Within r²SCAN+rVV10, the (010) facet of GaAl4Sb5 in Imm2 (outermost layer AlSb, subsurface AlSb and GaSb) is found to have a specific surface energy of 0.76 J/m^2.
The (01-12) surface of Ba3Sc4O9 in R-3m (ending in half a plane of BaO over O) was studied in r²SCAN, where its specific surface energy equals 0.94 J/m^2.